{"formula": "O interstitial in low-density amorphous InGaZnO4 (5.24 g/cm³)", "case": "site forming a peroxide in charge state 0, one O bonded to Zn (2.11 Å) and In (2.21 Å), the other to Ga (1.90 Å) and In (2.25 Å)", "xc": "r²SCAN", "remark": "a learned potential made the glass; not checked against measurements, and a related check on crystals missed; a single hole may be bound too weakly; one site in one model", "effective correlation energy U [eV]": -0.13}
{"formula": "Ta (tantalum)", "sg": "Im-3m", "case": "tellurium on a tantalum site at a coherent twin boundary (CTB) on (112), after a lateral shift from the ideal structure", "xc": "r²SCAN", "Bader charge of Te (on the site nearest the fault plane) [e]": -1.06, "distance from Te to its nearest atom (on the site nearest the fault plane) [Å]": 2.879, "Bader charge of Te (far from the fault) [e]": -1.05, "distance from Te to its nearest atom (far from the fault) [Å]": 2.93, "relaxation volume (far from the fault) [Å³]": 2.8}
{"formula": "amorphous SiO2 with a surface OH density of 4.1 nm⁻²", "case": "surface O atom (bonded to Si, and to B of the adsorbate; 0.5 Å below the adsorbate-free surface's top heavy atom; one of 3 alike) beside the adsorbed product of the step O-H* + (O)2BCl* → (O)3B* + HCl (earlier: BCl3 binds at O-H and loses Cl as HCl, then the grafted group loses Cl as HCl to another O-H), 0.69 nm⁻² coverage", "xc": "r²SCAN on r²SCAN+rVV10 geometries", "remark": "one small patch, and a learned potential made the glass; the surface is metastable, as it has a lower form; the product may have lower forms", "Bader charge of O (ground state) [e]": -1.57, "Bader charge of O (with the core hole, counting its charge) [e]": -0.86, "range of the initial-state O 1s shifts over the like atoms (highest less lowest) [eV]": 0.41}
{"formula": "second transition state in the aqueous cleavage of the Si-O bond of Si(OH)2-O in the ring Si(OH)2O(Si(OH)2O)3 (a cluster model of SiO2) by OH⁻", "case": "3 further explicit waters, etchant at 1 mol/L, associative path; at this point: Si-O breaks", "xc": "B3LYP-D4/C-PCM", "Si-O distance (bond to the leaving group) [Å]": 2.275, "magnitude of the imaginary frequency [cm-1]": 190}
{"formula": "the fcc Cu(111) / FeB-type TiSi(010) junction", "case": "listed from the bottom up, matched at 12:2 surface cells, strained by up to 0.7%, close-packed rows parallel", "xc": "LAK + Landauer transport", "remark": "the same calculation in r2SCAN missed its lab check on sharp joins of pure metals; an idealized interface", "specific resistance [fΩ m²]": 6.13, "mean electron reflection probability (incident from the lower Cu) [%]": 89.7, "mean electron reflection probability (incident from the upper TiSi) [%]": 52.0, "Landauer conductance per area [×10¹⁵ S/m²]": 0.1155}
{"formula": "β-silicon nitride", "case": "germanium replacing nitrogen (Ge_N), charge 0, spin 1/2, on the N site with 3 Si at a mean 1.73 Å, about C3h symmetry, nucleus: N with 3 Si at 1.71 to 1.74 Å, 3.04 Å from the atom with the most spin, mean of 6 alike", "xc": "DD-PBE0 on HSE06 geometries", "remark": "this charge is never the stable one", "isotropic ¹⁴N hyperfine coupling a [MHz]": 5.52, "axial ¹⁴N hyperfine coupling b (A∥ = a + 2b) [MHz]": 0.82, "quadrupole coupling eQVzz/h of ¹⁴N [MHz]": -2.20, "net spin on the atom (in its Voronoi cell) [electrons]": 0.017}
{"formula": "amorphous 1:3:6 indium-gallium-zinc oxide", "case": "Ga atom (bonded to 4 O; 2.94 Å from the defect) at interstitial H (charge -1; as H on metal; nearest metals Ga at 1.6 Å, In at 2.4 Å, Zn at 2.9 Å, Ga at 2.9 Å and Ga at 3.0 Å)", "xc": "r²SCAN", "remark": "not checked against measurements; a learned potential made the glass; usually not the lowest form at this charge; without the cell's charged background, about 0.2 eV higher per unit of positive charge; with the core hole its sign may differ", "initial-state Ga 1s binding-energy shift (relative to its element's mean in the defect-free film) [eV]": -0.28, "initial-state Ga 1s binding-energy shift (relative to the same atom without the defect) [eV]": 0.09}
{"formula": "Si–O bond cleavage in Si(OH)2F-OSiH3 (a cluster model of SiO2) by HF in aqueous solution", "case": "no further explicit waters, etchant at 1 mol/L, associative path", "xc": "PBE0-D3(BJ)/SMD//B3LYP-D4", "remark": "this method missed its lab check; in ωB97M-V/SMD it lies below a neighboring minimum, so is no barrier from that side; the vibrations don't confirm a saddle", "Gibbs energy of the third transition state relative to the separated reactants (Si-O breaks, 25 °C) [kJ/mol]": 27.0}